DFT results

## I4/mmm Na2HgO2(110) on I-42d CuGaSe2(110)
r2SCAN+rVV10 with HSE06 band edges results
valence band step from CuGaSe$_{2}$ to Na$_{2}$HgO$_{2}$: -2.22 eV
conduction band step from CuGaSe$_{2}$ to Na$_{2}$HgO$_{2}$: -0.794 eV

## stack of two FeCl$_{3}$ monolayers
r2SCAN+rVV10 results
W$_{sep}$: 0.191 J m⁻²
in-plane interlayer spring constant per unit area (k$_{∥}$): 10.3 GPa/nm
van der Waals gap (nucleus to nucleus): 3.08 Å

## cubic YNiBi (110) covered by hexagonal BN (0001)
r2SCAN+rVV10 results
ideal work of separation: 0.386 J m⁻²
minimum interfacial distance: 3.02 Å
interfacial dipole: -0.901 eV

## tetragonal BiOF (001)/cubic GaAs (100) junction
r2SCAN+rVV10 with HSE06 band edges results
valence band step from GaAs to BiOF: -3.75 eV
conduction band step from GaAs to BiOF: -0.855 eV

## hexagonal MoSe$_{2}$ (0001)/hexagonal K$_{3}$As (0001) junction
r2SCAN+rVV10 with HSE06 band edges results
valence band step from K$_{3}$As to MoSe$_{2}$: -0.817 eV
conduction band step from K$_{3}$As to MoSe$_{2}$: -0.145 eV

## Ba on InGaAs2(110)
DFT (r2SCAN) results
areal energy density of the interface: -2.57 J m⁻²

## orthorhombic YAlO$_{3}$ (100)/orthorhombic Ca$_{2}$Si (011) junction
r2SCAN+rVV10 with HSE06 band edges results
valence band step from Ca$_{2}$Si to YAlO$_{3}$: -5.23 eV
conduction band step from Ca$_{2}$Si to YAlO$_{3}$: 1.45 eV

## monolayer WSi2N4 on As(0001)
r2SCAN+rVV10 results
unrelaxed work of adhesion: 0.263 J m⁻²
vertical distance between the monolayer and the surface: 3.43 Å
contact work function: 4.59 eV
vacuum level shift on adding the 2D layer: -0.222 eV

## Zn0.625Cd0.375S0.5625Se0.4375/In0.125Al0.875As0.6875P0.3125 on Ge(110)
HSE06+SOC results
valence band step from In$_{0.125}$Al$_{0.875}$As$_{0.6875}$P$_{0.3125}$ to Zn$_{0.625}$Cd$_{0.375}$S$_{0.5625}$Se$_{0.4375}$: -0.682 eV
computed bandgap of Zn$_{0.625}$Cd$_{0.375}$S$_{0.5625}$Se$_{0.4375}$: 2.27 eV
computed bandgap of In$_{0.125}$Al$_{0.875}$As$_{0.6875}$P$_{0.3125}$: 1.99 eV

## Im-3m V(100) on Pm-3m BaNbO3(100)
r2SCAN+rVV10 results
ideal work of separation: 4.50 J m⁻²
minimum interfacial distance: 1.96 Å
ΔΦ (V relative to BaNbO$_{3}$): 1.61 eV

## orthorhombic BaSiN$_{2}$ (010)/orthorhombic Au$_{2}$O$_{3}$ (010) junction
r2SCAN+rVV10 with HSE06 band edges results
valence band step from Au$_{2}$O$_{3}$ to BaSiN$_{2}$: 0.757 eV
conduction band step from Au$_{2}$O$_{3}$ to BaSiN$_{2}$: 2.39 eV

## CoFeB$_{2}$ (Pmc2$_{1}$), double counting: fixed, kelvin: 600
r2SCAN+DMFT at 600 K with a fixed double counting results
minimum of the magnetic-ion character at the VBM and at the CBM (DMFT, 0 if gapless or if the gap is set by a wide band): 0.00 %

## rhombohedral LaCuO$_{2}$ (01$\bar{1}$2) covered by cubic BaSnO$_{3}$ (100)
r2SCAN+rVV10 results
ideal work of separation: 1.34 J m⁻²
minimum interfacial distance: 2.07 Å
interfacial dipole: 0.456 eV

## rutile-type RuO$_{2}$ (100) covered by CsCl-type TbMg (110)
r2SCAN+rVV10 results
ideal work of separation: 6.56 J m⁻²
minimum interfacial distance: 1.94 Å
ΔΦ (TbMg relative to RuO$_{2}$): -2.14 eV

## orthorhombic RbO (001) covered by cubic perovskite RbGeI$_{3}$ (110)
r2SCAN+rVV10 results
ideal work of separation: 0.334 J m⁻²
minimum interfacial distance: 3.74 Å
interfacial dipole: 2.96 eV

## InIr on amorphous HfO2
DFT (r2SCAN) results
remark: a learned potential made the glass
electrode work function (WF) after interface cleavage: 4.09 eV
unrelaxed W$_{sep}$: 0.814 J m⁻²

## tetragonal SnO (001) covered by face-centered cubic Rh (100)
r2SCAN+rVV10 results
remark: this method failed a lab check: work of separation
ideal work of separation: 2.70 J m⁻²

## TaN (10$\bar{1}$1) (P$\bar{6}$2m) covered by body-centered cubic Li (110)
r2SCAN+rVV10 results
ideal work of separation: 2.25 J m⁻²
minimum interfacial distance: 1.98 Å
ΔΦ (Li relative to TaN): -0.795 eV

## trigonal HfS$_{2}$ (0001)/rhombohedral TlSbTe$_{2}$ (11$\bar{2}$0) junction
r2SCAN+rVV10 with HSE06 band edges results
valence band step from TlSbTe$_{2}$ to HfS$_{2}$: -1.42 eV
conduction band step from TlSbTe$_{2}$ to HfS$_{2}$: 0.311 eV

## tetragonal SrHCl (001) covered by D0a Cu$_{3}$Al (001)
r2SCAN+rVV10 results
minimum interfacial distance: 2.48 Å
interfacial dipole: 0.917 eV

## InGeSe (R-3m)
derived from HSE06 and from an estimate of the branch point (r2SCAN+rVV10) results
shifted CNL position E$_{CNL}$ − E$_{C}$: -0.65 eV

## R-3c NdAlO3(0001) on P63mc BeO(0001)A, fit 2
r2SCAN+rVV10 with HSE06 band edges results
remark: 4f levels left out
valence band step from BeO to NdAlO$_{3}$: 3.70 eV
conduction band step from BeO to NdAlO$_{3}$: -0.214 eV

## rhombohedral Sb$_{2}$Te$_{3}$ (0001)/cubic GaSb (111)A junction
r2SCAN+rVV10 with HSE06 band edges results
valence band step from GaSb to Sb$_{2}$Te$_{3}$: -0.383 eV
conduction band step from GaSb to Sb$_{2}$Te$_{3}$: -0.785 eV

## monoclinic CoGe (100) covered by tetragonal Sn (110), lattice match 4
r2SCAN+rVV10 results
ideal work of separation: 1.95 J m⁻²
minimum interfacial distance: 2.49 Å
ΔΦ (Sn relative to CoGe): -0.140 eV